crystal; symmetry; case; functional; calculated energy band gap [eV]
TiSi2O6; C222; -; DFT (LDA); 4.21
BaTeF6; Fdd2; +2% strain along [010], no Poisson relaxation; HSE06@PBE; 7.19